Calculated properties

1. amorphous InGaZnO4 (cooled at 270 K/ps), O atom (bonded to 1 In and 2 Ga; 3.43 Å from the defect) at an O vacancy (charge 0; the missing O was bonded to 1 In and 2 Ga; nearest metals Ga at 1.7 Å, In at 2.0 Å, Ga at 2.1 Å, Ga at 3.0 Å and Zn at 3.3 Å): r2SCAN meta-GGA (remark: not checked against measurements; a learned potential made the glass; with the core hole its sign may differ) initial-state contribution to the O 1s binding energy shift from the average over O atoms in the defect-free film 0.21 eV, initial-state oxygen 1s core-electron binding energy minus that of the same atom without the defect -0.14 eV